TaAlB4 (0001) (space group P6/mmm, No. 191) by r²SCAN -> work function Φ 4.92 eV
Ti3SiC2 MAX phase (10-12) by r²SCAN -> work function Φ 4.57 eV; vs lab value: Ti3SiC2 (P63/mmc): work function = 5.07 eV
TaBe3 (10-11) (space group R-3m, No. 166) by r²SCAN -> work function Φ 4.85 eV
PtPb (20-21) (space group P63/mmc, No. 194) by r²SCAN -> work function Φ 4.24 eV
ZrNiAl2 (130) (space group Cmcm, No. 63), treated as non-magnetic by r²SCAN+rVV10 -> work function Φ 4.11 eV
HfTa8MoGa2 (001) (space group Cccm, No. 66) by r²SCAN -> work function Φ 3.94 eV
ternary skutterudite Co2Sn3Se3 (10-11), treated as non-magnetic by r²SCAN -> work function Φ 4.50 eV
rock-salt DySb (100) by r²SCAN -> work function Φ 4.11 eV